{"formula": "thermal Rh ALD (substrate: Rh(111), pulse order: Rh(C₂H₄)₂(acac), NH₃, H₂)", "case": "doses: 10 Pa for 2 s then 100 Pa for 10 s then 100 Pa for 10 s, with 5 s purges, acac: acetylacetonate", "xc": "a mean-field microkinetic model on r²SCAN+rVV10//rev-vdW-DF2 (worse than guessing on published processes)", "remark": "this model missed its lab check; the model has no sink for the precursor's carbon, so any that stays limits growth; no sign that the precursor is stable; the slab's lower magnetic state isn't used", "highest temperature of the ALD window (scanned from 50 to 400 °C) [°C]": 400}